Task: estimate the rev-vdW-DF2 result for GaN5O14 (I-4, no. 82) (+1.5% biaxial strain in the (001) plane).
Answer: strain energy -0.067 meV atom⁻¹ and mean in-plane stress σ∥ (positive = tensile) 0.357 GPa

Task: estimate the Stillinger-Weber (force field) result for CdHgTe2 (P3m1) (+1% biaxial strain in the (0001) plane).
Answer: strain energy 1.566 meV atom⁻¹ and mean in-plane stress σ∥ (positive = tensile) 0.741 GPa

Task: estimate the SevenNet-0 (machine-learned potential) result for Ir2RhNiAl4 (P4mm) (+1.5% biaxial strain in the (001) plane).
Answer: strain energy 3.472 meV atom⁻¹ and mean in-plane stress σ∥ (positive = tensile) 2.939 GPa

Task: estimate the PET-MAD-S 1.6 (machine-learned potential) result for As2GaIn (P3m1, no. 156) (+3% biaxial strain in the (11-20) plane).
Answer: strain energy 16.91 meV atom⁻¹ and mean in-plane stress σ∥ (positive = tensile) 3.420 GPa